Computed values

Within PBEsol, BaSr2CaO4 in Cmmm, orthorhombic is found to have an isotropic shear modulus μ (Hill approximation) of 53.93 GPa, a polycrystalline Young's modulus (Hill) of 135.4 GPa, a highest zone-center phonon frequency of the computed cell of 427.6 1/cm, a mixing enthalpy with respect to Cmmm BaSr3O4 and Cmmm BaCa3O4 of -3.396 meV/atom, an isotropic Poisson ratio (VRH) of 0.255 and a longitudinal wave speed c_L in a polycrystal of 5.655 km s⁻¹.
InGa3As4 in Pmm2, orthorhombic was studied in HISS, where its calculated smallest direct gap equals 1.433 eV. Experimentally, In0.25Ga0.75As (alloy, F-43m) has a band gap of 1.18 eV (film, strained on GaAs, optical measurement).
Ti6Nb3NiPd2 in Cmmm, orthorhombic was studied in r2SCAN+rVV10, where its E_f equals -0.27 eV atom⁻¹.
AlInGa2Sb3As in Cm, monoclinic was studied in MACE-MPA-0 (machine-learned potential), where its volume per atom equals 29.6 Å³/atom.
D03 Cu3Al (+1% biaxial strain in the (111) plane) was studied in PBEsol, where its wavenumber of the lowest-lying optical phonon at the Brillouin zone centre (negative if imaginary) equals 151.8 1/cm.
Within r2SCAN, CrCo5 in P4/mmm, tetragonal is found to have a wavenumber of the lowest-lying optical phonon at the Brillouin zone centre (negative if imaginary) of 117.1 1/cm.
CsRb3As4H4 in P1, triclinic was studied in PBEsol (remark: doubtful: it relaxed to a cell whose proportions differ from the given one's by over 8%), where its volume per atom equals 25.6 Å³/atom.
Y3Rh2Ag in P4/mmm was studied in PBEsol, where its elastic constant C33 equals 125.0 GPa, its elastic constant C44 equals 36.34 GPa, its direction-averaged Drude plasma frequency equals 4.772 eV, its Drude ħω_p (ab-plane component) equals 4.926 eV, its c-axis unscreened plasma energy equals 4.448 eV and its product of resistivity and electron mean free path, averaged over directions equals 12.81 10⁻¹⁶ Ω m².
Within PET-OMAD-S (machine-learned potential), fluorite-type cobalt disilicide (+1% biaxial strain in the (001) plane) is found to have a strain energy per atom of 2.217 meV/atom and an avg. in-plane stress (+ = tension) of 2.855 GPa.
AgZnInS3 in Cm, monoclinic (on the lattice of AgCdInS3) was studied in r2SCAN (remark: without LO-TO splitting), where its highest Γ-point phonon frequency equals 316 1/cm.
Within r2SCAN, Ba2ZnF6 in P-3m1, trigonal (-0.75% uniaxial strain along [0001]) is found to have a volume per atom of 14.5 Å³/atom.
Within r2SCAN, SrMgZn2HF7 in Amm2, orthorhombic (remark: doubtful: the cell and its end members may not have kept one structure) is found to have a mixing enthalpy with respect to Cmmm SrMgZn2F8 and Cmmm SrMgZn2H8 of -4.195 meV/atom.
V2Ga in I4/mmm, tetragonal was studied in OFR2, where its E_f equals -0.23 eV atom⁻¹.
Within r2SCAN, Sr6SiO8 in Fm-3m, cubic is found to have an ε(0) of 16.1.
LaBiGa2O6 in Imm2, orthorhombic was studied in SCAN, where its effective mass of electrons equals 0.49 m0.
Within LDA, Sc2RuIr in P4/mmm, tetragonal (on the lattice of Sc2RuNi) (remark: doubtful) is found to have a DOS within ~0.2 eV of E_F of 0.342 states/eV per atom.
CuAl3As2Se2 in P-4m2, tetragonal was studied in TASK, where its calculated smallest direct gap equals 1.833 eV.
Within r2SCAN+D3(BJ)-ATM, Ba2SrWO6 in Fm-3m, cubic is found to have a wavenumber of the lowest-lying optical phonon at the Brillouin zone centre (negative if imaginary) of -138.9 1/cm, an average high-frequency dielectric constant of 4.102, a directionally averaged long-wavelength refractive index of 2.025 and a birefringence (n_e − n_o) of 0.000.
ZnO in P3m1 (-1.2% biaxial strain in the (0001) plane) was studied in r2SCAN, where its strain energy per atom equals 2.582 meV/atom and its avg. in-plane stress (+ = tension) equals -2.930 GPa.
Ir5Ni in P4/mmm, tetragonal was studied in HSE06, where its DOS within ~0.4 eV of E_F equals 0.687 states/eV per atom.
Al2GeSe in I-42d was studied in PBEsol, where its elastic constant C13 equals 45.30 GPa, its elastic constant C33 equals 91.61 GPa, its elastic constant C44 equals 39.44 GPa, its isotropic Poisson ratio (VRH) equals 0.281, its longitudinal wave speed c_L in a polycrystal equals 5.295 km s⁻¹ and its transverse elastic wave velocity in the polycrystal equals 2.921 km s⁻¹.
NaVOCl4 in C2 was studied in BEEF-vdW (remark: without LO-TO splitting), where its highest Γ-point phonon frequency equals 971 1/cm.
Zn3CdSe4 in Amm2, orthorhombic was studied in HSE06, where its highest zone-center phonon frequency of the computed cell equals 221.6 1/cm and its mixing enthalpy with respect to P42/mnm CdSe and P42/mnm ZnSe equals 13.62 meV/atom.
Cd2Zn3SSe4 in Cm, monoclinic was studied in PBEsol (remark: doubtful), where its ε(0) equals 10.6.